Calculated properties

orthorhombic SrCuO2 | DFT-LDA | DOS within ~0.2 eV of EF 0.765 states/eV per atom | largest local spin magnetic moment μ_spin 0.000 μ_B
triclinic PdO2F2 (P-1, triclinic), +2.4% (100) biaxial strain | DFT-LDA | effective mass of electrons 1.86 m_0